DFT results

Pt5AgZn4 (P4/mmm)
functional: r²SCAN
DOS(E_F) (with SOC): 0.25 per eV per atom

Ni₂Cu₃Au₄ (C2/m)
functional: r²SCAN
ħω_p (intraband, unscreened): 6.03 eV
minimum principal-axis bare plasma energy ħω_p,min: 5.91 eV
plasmonic FOM (−Re ε/Im ε) at 633 nm: 0.58
solar absorptance α_s (opaque): 33 %
fraction of daylight transmitted by a 10-nm-thick film: 26 %
bandwidth of hyperbolic dispersion: 0.00 eV